First-principles data

According to an optimally tuned hybrid (PBE-based), normal spinel MgIn₂S₄ has a tuned share of exact exchange at short range of 26.4 % and a spread of the Wannier function that it's tuned on of 2.46 Å².